First-principles data

We ran PET-MAD-S 1.6 (machine-learned potential) on ZrGe2N4 in I-42d (remark: doubtful: the cell and its end members may not have kept one structure) and found that its energy of mixing from Zr3N4 and Ge3N4 in the I-43d structure is 65.81 meV/atom.